- wurtzite AlN alloyed with Sr and Ge at 25% and 25% of the cation sites, respectively, relaxed lattice parameters and positions (zero stress), one Al24Sr12Ge12N48 SQS, no configurational averaging: r2SCAN meta-GGA (remark: the same calculation in r2SCAN+rVV10 missed its lab check) ε∞ perpendicular to c 5.13, out-of-plane optical dielectric constant (parallel to c) 5.21